First-principles data

Q: What does r²SCAN give for Ag2BaMgZn2 in P-3m1?
A: The formation energy is -0.2 eV/atom.

Task: estimate the r2SCAN+U result for F9O3V4 in P1.
Answer: volume 13 Å³/atom

Task: estimate the r²SCAN result for Nb3V8Zr in P3m1.
Answer: permittivity at 633 nm (ε1) -0.70 and permittivity at 633 nm (ε2) 38

Q: What does r²SCAN give for Cu2GeS3 in Fdd2?
A: The field gradient Vzz (Ge) is -8.08 ×10²¹ V/m², the field gradient's asymmetry (Ge) is 0.64, the quadrupole coupling size (Ge) is 38.3 MHz and the highest NQR line (Ge) is 6.16 MHz.

Task: estimate the r2SCAN+SOC result for Al2Li3O6Rh in C2/m.
Answer: valence spin splitting 0.00 meV, valence spin splitting coefficient α 0.00 eV Å, conduction spin splitting 0.00 meV and conduction spin splitting coefficient α 0.00 eV Å

Q: What does r2SCAN+U give for Fe23O25 in P-1?
A: The elastic constant (C45) is 1.9 GPa, the elastic constant (C46) is 0.5 GPa and the elastic constant (C56) is 5.0 GPa.

Task: estimate the r²SCAN result for CuPdPtSc in I-4m2.
Answer: elastic constant (C11) 220 GPa, elastic constant (C12) 126 GPa, elastic constant (C13) 141 GPa, elastic constant (C33) 212 GPa, elastic constant (C44) 79.7 GPa and elastic constant (C66) 83.1 GPa

Task: estimate the r²SCAN result for NdPdSb2 in P4/nmm.
Answer: states at the Fermi level per eV per atom of its element (Nd 5d) 0.68, states at the Fermi level per eV per atom of its element (Pd 4d) 0.50, states at the Fermi level per eV per atom of its element (Sb 5s) 0.030 and states at the Fermi level per eV per atom of its element (Sb 5p) 0.54

Task: estimate the r²SCAN result for Li4PbSnSr2 in Pmm2.
Answer: resistivity times mean free path along worst axis 276 ×10⁻¹⁶ Ω m²

Task: estimate the r²SCAN result for BaAgScS3 in P21/m.
Answer: shear modulus 28.2 GPa, Young's modulus 72.2 GPa, Poisson ratio 0.28, density 4.59 g/cm³, hydrostatic bulk modulus 52.7 GPa and universal anisotropy index 1.2

Task: estimate the r²SCAN result for Ac2O2S in P-3m1.
Answer: calculated band gap 3.5 eV

Q: What does r2SCAN+U+rVV10 give for CsSrTiBr6 in P1?
A: The energy above hull is 62 meV/atom and the density is 4.20 g/cm³.

Task: estimate the r²SCAN result for Sc5Ru4Pd in P4/mmm.
Answer: reflectance (450 nm) 38 %, reflectance (550 nm) 42 %, reflectance (633 nm) 43 % and reflectance (650 nm) 44 %

Q: What does r²SCAN give for InSe8W4 in F-43m?
A: The electron effective mass is 7.70 m_e.

Task: estimate the r²SCAN result for CCoTb in P42/mmc.
Answer: resistivity times mean free path along worst axis 136 ×10⁻¹⁶ Ω m²

Task: estimate the r²SCAN result for O9SbV3 in Cc.
Answer: bulk modulus 11 GPa

Q: What does r2SCAN+rVV10 give for AgC4NH3I in P-1?
A: The elastic constant (C44) is 7.2 GPa, the elastic constant (C55) is 6.4 GPa, the elastic constant (C66) is 7.5 GPa, the elastic constant (C14) is 2.4 GPa, the elastic constant (C15) is -1.1 GPa and the elastic constant (C16) is -3.3 GPa.

Task: estimate the r²SCAN result for AlBa2O12Te3 in R-3m.
Answer: formation energy -1.9 eV/atom

Task: estimate the r²SCAN result for CaCoGa3 in C2/m.
Answer: elastic constant (C46) 5.7 GPa

Q: What does r2SCAN+rVV10 shifted to the HSE06 gap give for ordered MgTe0.8Se0.2 in P3m1?
A: The refractive index at 589 nm (across c) is 2.36 and the refractive index at 589 nm (along c) is 2.39.

Task: estimate the r2SCAN+rVV10 result for GaCrSe3 in Cmc21.
Answer: energy above hull 8 meV/atom, cohesive energy 3.75 eV/atom and density 5.33 g/cm³

Task: estimate the r²SCAN result for VRhZn in P4/nmm.
Answer: nearest neighbours (V–Rh) 2.55 Å and nearest neighbours (Zn–Zn) 2.60 Å

Q: What does r2SCAN+rVV10 give for As2Sr2Zn in Ibam?
A: The electrons per atom (filled shells, Zn 3d) is 10, the band centre from the valence band top (filled shells, Zn 3d) is -7.23 eV, the electrons per atom (filled shells, As 4s) is 1.8, the band centre from the valence band top (filled shells, As 4s) is -10.17 eV, the electrons per atom (filled shells, As 4p) is 4.9 and the band centre from the valence band top (filled shells, As 4p) is -1.83 eV.

Q: What does r²SCAN give for O2S22Sr6V9 in P-1?
A: The magnetic moment is 0.3 μB/atom.

Q: What does r²SCAN give for Al3BaPt2 in Cmcm?
A: The elastic constant (C11) is 139 GPa, the elastic constant (C12) is 88.0 GPa, the elastic constant (C13) is 43.5 GPa, the elastic constant (C22) is 175 GPa, the elastic constant (C23) is 66.7 GPa and the elastic constant (C33) is 264 GPa.

Q: What does r²SCAN give for LaO2 in P-1?
A: The electron density of states mass is 6.4 m_e, the effective density of conduction states at 300 K is 4.1e+20 per cm³, the distance to the next conduction band of its spin is 3.65 eV, the distance to the conduction bottom of the other spin is 3.50 eV, the hole mass is 3.1 m_e and the hole density of states mass is 2.0 m_e.

Task: estimate the r2SCAN shifted to the HSE06 gap result for Ac2BiK3O6 in C2/m.
Answer: onset of direct absorption at 1 per μm 4.62 eV, calculated onset above band gap 0.00 eV, onset of direct absorption at 10 per μm 4.64 eV, direct absorption at 589 nm 0.00 per μm and efficiency of an ideal solar cell 0.5 μm thick by direct absorption 0.0 %

Task: estimate the r²SCAN result for Pd3CuS in P21.
Answer: nearest neighbours (Cu–S) 2.26 Å and nearest neighbours (Pd–S) 2.33 Å

Q: What does r²SCAN give for Ge3Ni4SbY2 in P-4m2?
A: The states at the Fermi level is 0.49 per eV per atom.

Q: What does r2SCAN+U shifted to the HSE06 gap give for F2O4V3 in P-1?
A: The refractive index at 589 nm (at 48° from b) is 2.59, the refractive index at 589 nm (at 39° from a) is 2.92 and the refractive index at 589 nm (at 25° from c) is 3.91.

Task: estimate the HSE06 result for F2Sn in Cc.
Answer: calculated band gap 4.0 eV

Task: estimate the HSE06 result for (CH3NH3)2NaRuCl6 in C2/m.
Answer: calculated least direct gap 2.16 eV